DFT results

MgNb3Se6 in P6322 was studied in r²SCAN, where its mean Bader basin volume (Mg) equals 5.9 Å³, its mean Bader basin volume (Nb) equals 14.4 Å³ and its mean Bader basin volume (Se) equals 27.6 Å³.

Within r²SCAN, As2HfTe2Ti in Imm2 is found to have a mean Bader basin volume (Hf) of 13.9 Å³, a mean Bader basin volume (Ti) of 10.7 Å³, a mean Bader basin volume (As) of 23.2 Å³ and a mean Bader basin volume (Te) of 28.7 Å³.

Within r²SCAN, Co2Pt intermetallic in Cm is found to have a mean Bader basin volume (Co) of 10.7 Å³ and a mean Bader basin volume (Pt) of 16.3 Å³.

Within r²SCAN, the zirconium manganese gallium carbide Zr2Mn4Ga3C3 in C2/c is found to have a mean Bader basin volume (Zr) of 13.5 Å³, a mean Bader basin volume (Mn) of 10.3 Å³, a mean Bader basin volume (Ga) of 17.2 Å³ and a mean Bader basin volume (C) of 10.7 Å³.

the yttrium copper selenide Y4CuSe3 in I4/mmm was studied in r²SCAN, where its mean Bader basin volume (Y) equals 16.4 Å³, its mean Bader basin volume (Cu) equals 31.2 Å³ and its mean Bader basin volume (Se) equals 31.3 Å³.

AgS3SbSr in P21/m was studied in r²SCAN, where its mean Bader basin volume (Ag) equals 18.7 Å³, its mean Bader basin volume (Sr) equals 19.4 Å³, its mean Bader basin volume (Sb) equals 20.2 Å³ and its mean Bader basin volume (S) equals 29.1 Å³.

BaRh5P2 in Immm was studied in r²SCAN, where its mean Bader basin volume (Ba) equals 22.1 Å³, its mean Bader basin volume (Rh) equals 16.6 Å³ and its mean Bader basin volume (P) equals 13.1 Å³.

Within r²SCAN, AcAlO8P2 in C2/m is found to have a mean Bader basin volume (Al) of 3.1 Å³, a mean Bader basin volume (Ac) of 21.9 Å³, a mean Bader basin volume (P) of 2.7 Å³ and a mean Bader basin volume (O) of 14.8 Å³.

the potassium technetium fluoride KTcF5 in C2/c was studied in r²SCAN, where its mean Bader basin volume (K) equals 19.9 Å³, its mean Bader basin volume (Tc) equals 10.6 Å³ and its mean Bader basin volume (F) equals 16.6 Å³.

Rh2Ga9 intermetallic in P21/c was studied in r²SCAN, where its mean Bader basin volume (Rh) equals 18.5 Å³ and its mean Bader basin volume (Ga) equals 15.8 Å³.

the cesium thallium molybdenum chloride CsTlMoCl6 in P312 was studied in r2SCAN+U+rVV10, where its mean Bader basin volume (Cs) equals 38.9 Å³, its mean Bader basin volume (Tl) equals 32.5 Å³, its mean Bader basin volume (Mo) equals 12.5 Å³ and its mean Bader basin volume (Cl) equals 33.2 Å³.

C7H8N2OS in P21/c was studied in r2SCAN+rVV10, where its mean Bader basin volume (C) equals 9.4 Å³, its mean Bader basin volume (H) equals 5.7 Å³, its mean Bader basin volume (O) equals 15.8 Å³, its mean Bader basin volume (N) equals 14.7 Å³ and its mean Bader basin volume (S) equals 24.3 Å³.

fluor-buergerite (Al6B3FFe3NaO30Si6) was studied in r2SCAN+U, where its mean Bader basin volume (Na) equals 9.0 Å³, its mean Bader basin volume (Fe) equals 7.9 Å³, its mean Bader basin volume (Al) equals 3.2 Å³, its mean Bader basin volume (Si) equals 2.7 Å³, its mean Bader basin volume (B) equals 1.4 Å³ and its mean Bader basin volume (O) equals 14.5 Å³.

Within r2SCAN+U, ScInMo2O8 in P-3m1 is found to have a mean Bader basin volume (Sc) of 8.4 Å³, a mean Bader basin volume (In) of 26.9 Å³, a mean Bader basin volume (Mo) of 11.3 Å³ and a mean Bader basin volume (O) of 18.3 Å³.

Within r²SCAN, Hf2Zn3Al in Pmm2 is found to have a mean Bader basin volume (Hf) of 15.8 Å³, a mean Bader basin volume (Zn) of 18.1 Å³ and a mean Bader basin volume (Al) of 14.2 Å³.

Within r²SCAN, the nickel platinum antimonide Ni8Pt2Sb in C2/m is found to have a mean Bader basin volume (Ni) of 10.7 Å³, a mean Bader basin volume (Pt) of 16.4 Å³ and a mean Bader basin volume (Sb) of 16.1 Å³.

Within r²SCAN, Pt5HgP in P4/mmm is found to have a mean Bader basin volume (Pt) of 17.0 Å³, a mean Bader basin volume (Hg) of 15.8 Å³ and a mean Bader basin volume (P) of 10.6 Å³.

IrPdCuGa intermetallic in F-43m was studied in r²SCAN, where its mean Bader basin volume (Ir) equals 18.1 Å³, its mean Bader basin volume (Pd) equals 15.1 Å³, its mean Bader basin volume (Cu) equals 10.2 Å³ and its mean Bader basin volume (Ga) equals 10.5 Å³.

Au6SiBi2 in Fm-3m was studied in r²SCAN, where its mean Bader basin volume (Au) equals 21.5 Å³, its mean Bader basin volume (Si) equals 10.1 Å³ and its mean Bader basin volume (Bi) equals 22.9 Å³.

the cesium silver nickel fluoride CsAgNiF5 in Imma was studied in r2SCAN+U, where its mean Bader basin volume (Cs) equals 35.4 Å³, its mean Bader basin volume (Ag) equals 17.6 Å³, its mean Bader basin volume (Ni) equals 8.6 Å³ and its mean Bader basin volume (F) equals 14.5 Å³.

Within r²SCAN, B2CdO6Pb2 in C2/m is found to have a mean Bader basin volume (Pb) of 20.2 Å³, a mean Bader basin volume (Cd) of 13.7 Å³, a mean Bader basin volume (B) of 1.6 Å³ and a mean Bader basin volume (O) of 14.1 Å³.

CaMg8 intermetallic in I4/mmm was studied in r²SCAN, where its mean Bader basin volume (Ca) equals 16.6 Å³ and its mean Bader basin volume (Mg) equals 25.4 Å³.

Within r²SCAN, the strontium calcium iridium oxide SrCa2IrO5 in Immm is found to have a mean Bader basin volume (Sr) of 17.5 Å³, a mean Bader basin volume (Ca) of 11.7 Å³, a mean Bader basin volume (Ir) of 11.5 Å³ and a mean Bader basin volume (O) of 13.8 Å³.

Within r²SCAN, the hafnium zirconium indium carbide HfZr3In2C2 in P3m1 is found to have a mean Bader basin volume (Hf) of 14.4 Å³, a mean Bader basin volume (Zr) of 14.6 Å³, a mean Bader basin volume (In) of 28.9 Å³ and a mean Bader basin volume (C) of 14.8 Å³.